Computed values

r2SCAN meta-GGA predicts that the Ca1 O12 Sr3 Ti4 (201) surface (P4/mmm) has a surface energy σ of 1.32 J/m2.
HSE06 hybrid DFT gives Ag1 S3 Ta1 (Cmcm) a calculated direct band gap of 0.81 eV and a calculated band-gap energy (incl. SOC) of 0.41 eV.
HSE06 hybrid DFT predicts that P3 Rb1 Zn4 (R-3m) has a calculated direct band gap of 1.33 eV and a calculated band-gap energy (incl. SOC) of 1.12 eV.
r2SCAN meta-GGA predicts that the B4 Ce2 Ir3 Ru3 (10-13) surface (P6/mmm) has a surface energy σ of 2.42 J/m2.
r²SCANh predicts that Ag3 La20 Na1 S32 (I-4) has a calculated band-gap energy (incl. SOC) of 2.52 eV, a density of 5.17 g cm⁻³ and an E<sub>compound</sub> − E<sub>competing</sub> phases of 20 meV atom⁻¹.
r2SCAN meta-GGA predicts that Cu1 Ir1 Mg2 O6 (P1) (remark: the magnetic order is undecided) has a largest atomic magnetic moment of 0.91 μ_B and a μ<sub>0M</sub> of 0.00 T.
r2SCAN meta-GGA gives As2 Cr3 O2 Sr2 (I4/mmm) a total magnetic moment per atom of 0.00 Bohr magnetons per atom.
r2SCAN meta-GGA predicts that the B1 Br3 Y3 (100) surface (I4<sub>1</sub>32) has a surface energy σ of 0.58 J/m2.
rev-vdW-DF2 predicts that Hf3 Se2 (I4/mmm) has an interlayer slip barrier per unit area of 10.82 meV/Å^2 and a barrier height for layer gliding (at the higher-barrier gap where there are two) of 10.82 meV/Å^2.
HSE06 hybrid DFT predicts that O7 Si2 Tm2 (C2/m) (remark: 4f levels left out) has a calculated direct band gap of 6.64 eV.
r²SCAN+rVV10 predicts that a neutral S vacancy (VS) in As1 S2 Sb2 (C2/m) has a vacancy-induced change in total magnetic moment of 0.00 μ_B.
r2SCAN meta-GGA gives SrPd3In2 (P6/mmm) an average volume per atom of 21.1 Å3/atom.
r2SCAN meta-GGA predicts that O1 Sc3 V1 (P4/mmm) has an equilibrium crystal shape (ECS) elongation of 1.03, an equilibrium morphology flatness of 1, a mean surface energy of the equilibrium morphology of 1.406 J/m2, an energy of formation for a particle 5 nanometres in size of -1.024 eV per atom and an equilibrium crystal shape (ECS) sphericity Ψ of 0.95.
r2SCAN meta-GGA predicts that Cd4Te2SeS (I-4) has a high-frequency dielectric constant ε<sub>∞</sub> (r2SCAN) of 6.84.
r2SCAN meta-GGA predicts that Ba1 O6 W2 (Cmcm) has a B<sub>0</sub> of 173 GPa.
r2SCAN meta-GGA gives Mg1 O1 (Fm-3m) a formation enthalpy of -3.00 eV per atom. Experiment gives it a formation enthalpy of -601.7 kJ/mol (298.15 K, coarse-grained).